First-principles data

We ran r2SCAN+rVV10 on a loss peak (mostly the Si-O stretch of OH bonded to Si) in the infrared difference spectrum (after less before, reacting groups only, field normal to the surface, 20 cm-1 line width) of the step O-SiHCl2* + H2O → O-SiHCl(OH)* + HCl (earlier: SiHCl3 binds at O-H and loses Cl as HCl) on a-SiO2 with 4.1 surface OH sites per nm² (lateral cell size 1.5 nm²) (remark: such values missed their lab check in r2SCAN+rVV10; one small patch, and a learned potential made the glass; the product may have lower forms) and found that its harm. freq. is 994 cm-1.